{"compound": "molybdenum (Mo)", "space_group": "Im-3m, no. 229", "system": "[010] step on the (100) surface, unreconstructed, one layer high, from the vicinal (701) surface with terraces 10.9 Å wide", "method": "DFT-PBEsol", "remark": "the same calculation in r2SCAN+rVV10 missed its lab check; not converged with the slab's thickness or the k-mesh", "step formation energy per period [meV]": 43, "step formation energy per length [meV/Å]": 13.7}
{"compound": "polar orthorhombic (Pca21) HfO2 with Gd on 6.25% of the cation sites and compensating vacancies on 1.56% of the O sites", "system": "(111) film at -1% biaxial strain, one quasi-random Hf30Gd2O63 cell", "method": "r2SCAN+rVV10", "effective coordination number of Gd": 6.4, "mean bond length of Gd [Å]": 2.282, "effective coordination number of Hf": 6.7, "mean bond length of Hf [Å]": 2.123, "effective coordination number of O": 3.4, "mean bond length of O [Å]": 2.127}
{"compound": "the aqueous cleavage of the In-N bond of In(OH)2(H2O)-NH2 (a cluster model of InN) by acid hydrolysis with H3O⁺", "system": "3 further explicit waters, etchant at 1 mol/L, hydrolysis", "method": "ωB97M-V/C-PCM//B3LYP-D4", "remark": "this method missed its lab check; the metal has fewer neighbors than in many solids, so may react far more easily than its film; the metal may hold too few waters; ωB97M-V's barriers on metals are below measured ones", "Gibbs energy barrier at 25 °C (largest rise from the reactants or any minimum reached first) [kJ/mol]": 46.2, "log10 of the Eyring rate per bond in s⁻¹ (25 °C, 1 mol/L of etchant)": 4.7}
{"compound": "CFO/Ir(211) adsorption system", "method": "optB88-vdW//rev-vdW-DF2", "remark": "the same calculation in rev-vdW-DF2 missed its lab check", "formation energy (against H2O(g), CH4(g), HF(g) and H2(g)) [eV]": 0.88}
{"compound": "YAgSi", "space_group": "P-62m, no. 189", "system": "r2SCAN structure", "method": "DFT-PBEsol", "ballistic conductance per area (across the (0001) plane) [×10¹⁵ S/m²]": 0.126, "ballistic conductance per area (across the (10-10) plane) [×10¹⁵ S/m²]": 0.0785, "ballistic conductance per area (across the (11-20) plane) [×10¹⁵ S/m²]": 0.0770, "ballistic conductance per area (across the (10-11) plane) [×10¹⁵ S/m²]": 0.117}
{"compound": "lithium- and scandium-codoped wurtzite ZnO, with 16.7% and 16.7% of cation sites occupied, respectively", "system": "stress-free, one quasi-random Zn32Li8Sc8O48 cell, single domain", "method": "DFT-r2SCAN", "remark": "the same calculation in r2SCAN+rVV10 missed its lab check", "piezoelectric constant d33 [pm/V]": 43.2, "piezoelectric constant d31 [pm/V]": -16.4, "piezoelectric constant d15 [pm/V]": -9.1, "piezoelectric constant d33,f of a clamped film (along c) [pm/V]": 18.59}
{"compound": "monoclinic hafnium oxide", "space_group": "P21/c, no. 14", "system": "(V_O–La_Hf) defect complex, on the O site with 3 Hf neighbours at a mean 2.08 Å, net spin 0 μB at charge -1 and 1 μB at charge -2", "method": "DFT-HSE06", "remark": "such energies were too low in their lab check", "vertical photoionization energy (electron release from charge -2) [eV]": 1.02}
{"compound": "[TiOCl2(OH)(H2O)2]⁻(aq)", "system": "distorted octahedral, singlet", "method": "B3LYP-D4/C-PCM with no outer waters", "O-H bond length of the most positive H [Å]": 0.971, "zero-point energy [kJ/mol]": 175.0, "coordination number of Ti": 6}
{"compound": "cubic aluminum antimonide", "system": "point defect B_Al, neutral, 1e20 defects/cm³, 300 K, relaxation-time approximation", "method": "HSE06 (partly with r2SCAN force constants) + T-matrix and Boltzmann transport", "remark": "the same calculation in r2SCAN missed its lab check", "phonon frequency (below which 50% of the heat is carried) [THz]": 1.3, "phonon mean free path (below which 50% of the heat is carried) [nm]": 460}
{"compound": "gas-phase reaction BCl(NH2)2 → BCl(NH2) + NH2", "method": "a collision-limit estimate on r2SCAN-D4//PBE0-D3(BJ)", "remark": "not checked against measurements", "log10 of an upper bound on the high-pressure rate constant in s⁻¹ (200 °C)": -37.0, "log10 of an upper bound on the high-pressure rate constant in s⁻¹ (300 °C)": -27.3, "log10 of an upper bound on the high-pressure rate constant in s⁻¹ (400 °C)": -20.5}
{"compound": "the gas-phase ligand exchange ZrF4 + SiH3N(CH3)2 → Zr(N(CH3)2)F3 + SiH3F", "method": "collision-limit rate theory on ωB97M-V//ωB97X-D3(BJ)", "remark": "not checked against measurements; no saddle was found, and the real rate may be far lower; a second search found a slower path, over a saddle", "log10 of an upper bound on the reaction probability per collision (100 °C, high-pressure limit)": -3.1, "log10 of an upper bound on the reaction probability per collision (200 °C, high-pressure limit)": -2.4, "log10 of an upper bound on the reaction probability per collision (300 °C, high-pressure limit)": -2.0, "log10 of an upper bound on the reaction probability per collision (400 °C, high-pressure limit)": -1.7}
{"compound": "gas-phase reaction WOF4 + N2H4 → WO(NH2NH)F3 + HF", "method": "ωB97M-V//ωB97X-D3(BJ)", "remark": "this method missed its lab check on transition metals' reaction enthalpies", "reaction enthalpy at 298 K [kJ/mol]": 15.8, "Gibbs energy of reaction at 100 °C and 1 bar [kJ/mol]": 22.2, "Gibbs energy of reaction at 200 °C and 1 bar [kJ/mol]": 23.6, "Gibbs energy of reaction at 300 °C and 1 bar [kJ/mol]": 24.8, "Gibbs energy of reaction at 400 °C and 1 bar [kJ/mol]": 25.8}
{"compound": "CH3CH2CH2CH* → CH3CH2CH2C* + H* on Ni(111)", "method": "harmonic transition-state theory on rev-vdW-DF2", "remark": "this method missed its lab check on barriers", "log10 of the forward rate constant in s⁻¹ (200 °C)": 12.4, "log10 of the forward rate constant in s⁻¹ (300 °C)": 12.6, "log10 of the forward rate constant in s⁻¹ (400 °C)": 12.7, "log10 of the backward rate constant in s⁻¹ (300 °C, per site at unit coverages)": 6.5}
{"compound": "aqueous half-reaction [Co(HO2)(H2O2)(O2)(H2O)3] + e⁻ ⇌ [Co(HO2)3(H2O)3]⁻", "system": "ligand, in any protonation state: peroxide", "method": "ωB97M-V/SMD//B3LYP-D4 with no outer waters and a literature proton hydration energy", "remark": "this method missed its lab check; the method's mean absolute error on like measurements is 0.49 V; a ligand is largely a radical, so the oxidation state is only formal", "standard reduction potential vs SHE [V]": 0.31}
{"compound": "layered hexagonal phase of AlN containing calcium at 8.33% and tantalum at 4.17% of the cation sites, constrained to stay flat", "system": "stress-free, one quasi-random Al42Ca4Ta2N48 cell", "method": "DFT (LDA)", "remark": "not checked against measurements", "energy relative to the wurtzite phase [meV per formula unit]": 142.7}
{"compound": "gas-phase reaction BiCl2(hmds) → BiCl2 + hmds", "system": "hmds: bis(trimethylsilyl)amido", "method": "a collision-limit estimate on PBE0-D3(BJ)", "remark": "not checked against measurements", "log10 of an upper bound on the high-pressure rate constant in s⁻¹ (200 °C)": -7.4, "log10 of an upper bound on the high-pressure rate constant in s⁻¹ (300 °C)": -2.5, "log10 of an upper bound on the high-pressure rate constant in s⁻¹ (400 °C)": 1.0}
{"compound": "bare (110) face of tungsten", "system": "reaction PC4H11O3* → PC4H10O2* + HO* at a full inhibitor layer of butylphosphonic acid (bound by BuPO3H2 → PC4H10O3* + ½ H2; 5.4 per nm²), 1.48 nm² cell", "method": "RPBE//r2SCAN+rVV10", "remark": "r2SCAN+rVV10 missed its lab check on layers' densities and losses; other bonds change too; the initial surface has a lower form; the products may lie far above their lowest places", "reaction energy (to the adsorbed products) [eV]": 0.29}
{"compound": "loss of a C atom from CCC(C)CCHC(C)O* to the Ru(10-11) surface, leaving CCC(C)CCHCO* + C*", "method": "RPBE//rev-vdW-DF2", "remark": "not checked against measurements", "reaction energy (each species adsorbed separately) [eV]": -0.24}
{"compound": "bare (111) face of copper", "system": "phenol adsorbed, 0.88 nm² cell, gas at 10 Pa", "method": "transition-state theory on r2SCAN+rVV10", "log10 of the equilibrium fractional coverage by the intact molecule, ignoring reactions (250 °C)": -3.6}
{"compound": "exit-channel complex of the gas-phase TaF5 + SiH2I2 → TaF4I + SiH2FI ligand exchange", "system": "singlet", "method": "ωB97X-D3(BJ)", "entropy at 298 K and 1 bar relative to the separated reactants [J/(mol K)]": -155.6, "total Hirshfeld charge on the first reactant's atoms [e]": -0.11}
{"compound": "zinc- and silicon-codoped wurtzite AlN, with 8.33% and 8.33% of cation sites occupied, respectively", "system": "(0001) film at -2% biaxial strain, one quasi-random Al40Zn4Si4N48 cell, lowest unconstrained path found for polarization reversal in 48 formula units", "method": "DFT (LDA)", "remark": "not checked against measurements", "switching barrier [meV per formula unit]": 96.1}
{"compound": "gas-phase reaction Ir(MeCp)(cod) + NH3 → Ir(NH2)(cod) + MeCpH", "system": "cod: 1,5-cyclooctadiene", "method": "PBE0-D3(BJ)//ωB97M-V", "remark": "not checked against measurements; the saddle lies below the separated products; the barrier from the reactants' complex may be much higher", "activation enthalpy at 298 K (one step, from separated reactants) [kJ/mol]": 125.4}
{"compound": "InGaZnO4 (amorphous)", "system": "Ga atom (bonded to 4 O; 3.37 Å from the defect) at an O vacancy (charge +2; the missing O was bonded to 1 In and 3 Zn; nearest metals Zn at 2.2 Å, In at 2.2 Å, Zn at 2.4 Å, Zn at 2.5 Å and Zn at 3.3 Å)", "method": "HSE06 on r2SCAN geometries", "remark": "such values missed their lab check; a learned potential made the glass", "quadrupole coupling C_Q of ⁷¹Ga [MHz]": -15.0}
{"compound": "bixbyite In2O3", "space_group": "Ia-3", "system": "vacancy of In, charge 0, spin 1/2, on the In site with 6 O at a mean 2.19 Å, about C2 symmetry, nucleus: In with 5 O at 2.05 to 2.21 Å, 3.16 Å from the atom with the most spin, mean of 2 alike", "method": "DFT-HSE06", "net spin on the atom (in its Voronoi cell) [electrons]": 0.000}
{"compound": "gas-phase reaction SiH3I → SiH2 + HI", "method": "r2SCAN-D4//PBE0-D3(BJ)", "remark": "the same calculation in ωB97M-V missed its lab check on main-group barriers; the saddle lies below the separated products", "activation enthalpy at 298 K (one step) [kJ/mol]": 288.0}
{"compound": "gas-phase dissociative ionization e⁻ + Se(NMe2)(OH) → Se(NMe2) + OH⁺ + 2 e⁻", "method": "ωB97M-V//ωB97X-D3(BJ)", "remark": "not checked against measurements", "thermochemical threshold energy at 0 K [eV]": 15.55}
{"compound": "Ca2Cu", "space_group": "Pnma, no. 62", "system": "r2SCAN structure, axes b < a < c", "method": "DFT-r2SCAN", "remark": "without dispersion, so weakly bound layers or chains may lie too far apart", "ballistic conductance per area (across the (111) plane) [×10¹⁵ S/m²]": 0.388}
{"compound": "reaction CpH* → (Cp)* + H* on Ru/Si-terminated CsCl-type RuSi(110)", "method": "rev-vdW-DF2", "remark": "this method missed its lab check", "activation barrier from the adsorbed reactant [eV]": 1.06, "energy of the transition state relative to the gas-phase reactant [eV]": -0.35}
{"compound": "BaPd4B", "space_group": "Pnma, no. 62", "system": "r2SCAN structure, axes b < a < c", "method": "LAK", "product ρλ of resistivity and mean free path (constant mean free path, along a) [×10⁻¹⁶ Ω m²]": 19.5, "product ρλ of resistivity and mean free path (constant mean free path, along b) [×10⁻¹⁶ Ω m²]": 34.0, "product ρλ of resistivity and mean free path (constant mean free path, along c) [×10⁻¹⁶ Ω m²]": 64.6, "product ρλ of resistivity and mean free path (constant mean free path, from the conductivity's mean over directions) [×10⁻¹⁶ Ω m²]": 31.2}
{"compound": "amorphous Si3N4 with 4.3 NH2 and 4.3 NH per nm²", "system": "reaction N-H* + MoCp2H2 → N-MoH2(C5H5)* + CpH (MoCp2H2 = bis(cyclopentadienyl)dihydridomolybdenum), 1.16 nm² cell, gas at 10 Pa", "method": "transition-state theory on optB88-vdW//r2SCAN+rVV10", "remark": "r2SCAN+rVV10 missed its lab check on sticking probabilities; its edge-sharing tetrahedra may be unusually reactive; one patch of a glass that a learned potential made; the slab has a lower form", "Arrhenius activation energy of the reaction from the adsorbed state (250 °C) [eV]": 1.94, "log10 of the rate constant of the reaction from the adsorbed state in s⁻¹ (250 °C)": -7.0, "log10 of the reverse rate constant in s⁻¹ (250 °C)": 5.6, "log10 of the reaction probability per collision (250 °C)": -16.1}
{"compound": "amorphous oxide with a metal composition of In:Ga:Zn = 3:1:2", "system": "In atom (bonded to 6 O; 3.16 Å from the defect) at interstitial H (charge -1; as a hydroxyl; nearest metals Ga at 2.3 Å, In at 2.7 Å, In at 2.7 Å, Zn at 3.1 Å and In at 3.2 Å)", "method": "DFT-r2SCAN", "remark": "such values missed their lab check, which had only other elements; a learned potential made the glass; metals trap two of the electrons, and in HSE06 such forms are almost never as stable as charge +1; includes a lasting rearrangement of the glass", "quadrupole coupling C_Q of ¹¹⁵In [MHz]": -174, "field-gradient asymmetry η": 0.64}
{"compound": "As in place of one N atom 2.1 Å below the TiN(100) surface", "method": "BEEF-vdW on rescaled rev-vdW-DF2 geometries", "remark": "the same calculation in rev-vdW-DF2 missed its lab check on pure metals; reference state: run without spin, though it may be magnetic", "segregation energy (from the like site 4.3 Å deep, negative if this site is favored) [eV]": -0.10}